Calculated properties

Task: estimate the HSE result for Pt_Ti in rutile (titanium dioxide) (charge +1, spin 1/2, about C1 symmetry, nucleus: O with 3 Ti at 1.92 to 2.05 Å, 2.77 Å from the atom with the most spin).
Answer: ¹⁷O principal hyperfine coupling constant (smallest in magnitude) 0.73 MHz, ¹⁷O principal hyperfine coupling constant (middle by magnitude) 0.82 MHz, oxygen-17 hyperfine interaction tensor eigenvalue farthest from zero -6.94 MHz and core correction A1c to the ¹⁷O Fermi-contact hyperfine coupling 2.09 MHz

Task: estimate the r²SCAN result for an In atom (bonded to 6 O; to 5 O without the defect; 2.75 Å from the defect) at interstitial H (charge -1; as a hydroxyl; nearest metals Zn at 2.5 Å, Zn at 2.6 Å, In at 2.7 Å, In at 2.8 Å and In at 3.1 Å) in amorphous 1:3:6 indium-gallium-zinc oxide (remark: not checked against measurements; a learned potential made the glass; metals trap two of the electrons, and in HSE06 such forms are almost never as stable as charge +1; without the cell's charged background, about 0.2 eV higher per unit of positive charge; with the core hole its sign may differ).
Answer: initial-state ΔBE(In 1s) vs. the In mean in the defect-free film 0.00 eV and initial-state In 1s core-level binding energy shift relative to the same atom in the defect-free structure 0.07 eV

Q: What does PBE0-D3(BJ) give for the gas-phase reaction Zn(C2H5)2 → Zn(CH3CH) + C2H6 (remark: not checked against measurements)?
A: The ΔHr(T = 298 K) is 241.1 kJ/mol and the molar reaction entropy at 298 K, 1 bar is 155 J/(mol K).

Task: estimate the r²SCAN with semicore states result for an O atom (bonded to 1 In and 3 Zn at 1.96 to 2.12 Å) in amorphous 5:1:6 indium-gallium-zinc oxide (quenched, defect-free, sample ID 5) (remark: such values missed their lab check; a learned potential made the glass).
Answer: ¹⁷O quadrupole coupling C_Q (eQV_zz/h) 2.09 MHz

Task: estimate the HSE06 + transition-state theory with a kT/h prefactor result for V_O near the nitrided SiO2/polar-face 4H-SiC interface (0.4 Å into the amorphous SiO2 from interface 1, the Si face, (0001), of 4H-SiC against nitrided SiO2, total charge 0, reaction: Si-Si + NH3 → Si-NH2 + H-Si) (remark: one path at one site in one model; an end point may not be fully relaxed; may include a change elsewhere in the stack; more than one step, with one saddle converged; not checked against measurements).
Answer: log10 k_−1 (k_−1 in s⁻¹, reverse step, ZPE-corrected) at 125 °C -3.2 and log10 k_−1 (k_−1 in s⁻¹, reverse step, ZPE-corrected) at 400 °C 3.6

Q: What does r²SCAN+rVV10 give for the band of the rock of CH3 bonded to Si (mixed with the Si-C stretch of CH3 bonded to Si; the 3rd highest in wavenumber of 3 such; one mode per cell) at the reacting site before the step O-H* + HfCl4 → O-HfCl3* + HCl on (101) face of α-cristobalite SiO2 bearing 2.4 –OSi(CH3)3 and 2.4 –OH groups per square nanometer (cell covering 1.6 square nanometres) (remark: one of several forms of this termination)?
A: The proportion of the band due to the named motion is 54 %.

Task: estimate the RPBE//rev-vdW-DF2 result for the reaction NiCp(NO)* → Ni(Cp)* + NO* on Ni/Si-terminated NiSi(111) precovered with 4.3 I per nm² (1.16 nm² of surface per periodic cell) (remark: the layer rearranges into a higher form than its reference, and a lower one may exist; a lower path, on which other bonds change too, may exist).
Answer: activation energy from the adsorbed reactant 0.55 eV, TS energy vs. gas-phase reactant 0.59 eV and ΔΔE_TS (covered − clean, each vs. gas phase) 1.60 eV

Task: estimate the PBEsol on HSE06 geometries result for the (Zn_Si–Ni_i) defect complex in diamond cubic silicon (charge 0, spin 1, about C3v symmetry, nucleus: Si with 4 Si at 2.34 to 2.37 Å and 1 Ni at 2.59 Å, 2.59 Å from the atom with the most spin, mean of 3 alike) (remark: the ground state is unsure).
Answer: integrated spin magnetization in the atom's Voronoi volume 0.010 electrons

Task: estimate the HSE06//r²SCAN+rVV10 result for the reaction OH(surface) + HCl(g) → Cl(surface) + H2O(g) on (2×1)-reconstructed Ge(100) with OH/H-capped dimers (one of each per dimer, every OH on the same side of the row) after OH→Cl exchange of 1.6 per nm² (simulation cell with a 1.28 nm² cross-section parallel to the surface) (remark: r2SCAN+rVV10 missed its lab check on metals).
Answer: cumulative average reaction energy up to this coverage, starting from zero -0.62 eV and mean energy of reaction for raising the coverage from 0.8 per nm² to this value -0.62 eV

Task: estimate the RPBE//r²SCAN+rVV10 result for the reaction ZnCl2* → Zn vacancy + ZnCl2(g) at a top Zn atom (originally bonded to 5 F) on ZnF2(101) (1.32 nm² cell) (remark: not checked against measurements; a state may be metastable).
Answer: desorption energy of the volatile etch product 1.20 eV

Task: estimate the RPBE on r²SCAN geometries result for Y on Ta's site in Ta2C (P-3m1) (rich limits set by the pure elements or spontaneous vacancies, ignoring other compounds) (remark: not checked against measurements).
Answer: solution energy of Y under Ta-rich conditions, relative to bulk Y 2.02 eV and solution energy of Y under C-rich conditions, relative to bulk Y 1.03 eV

Q: What does r²SCAN ΔSCF on r²SCAN+rVV10 geometries give for a surface O atom (bonded to 2 Zr; 0.4 Å below the adsorbate-free surface's top heavy atom) beside the adsorbed product of the step O-H* + (O)2Zr(C5H5)(NMe2)* → (O)3Zr(C5H5)* + HNMe2 (earlier: ZrCp(NMe2)3 binds at O-H and loses NMe2 as HNMe2, then the grafted group loses NMe2 as HNMe2 to another O-H) on OH-terminated m-ZrO2(-111) (4.5 bridging OH nm⁻²) (adsorption density 0.75 nm⁻²) (remark: its lab check passed, but had no case like this; the product may have lower forms)?
A: The O 1s binding energy (referenced to the vacuum level of the adsorbate-free surface, calibrated to one measured line) is 533.65 eV, the ΔBE(O 1s) vs. the substrate peak is -1.01 eV, the initial-state O 1s chemical shift referenced to the substrate signal is -0.93 eV and the O 1s final-state shift vs. the substrate line is -0.08 eV.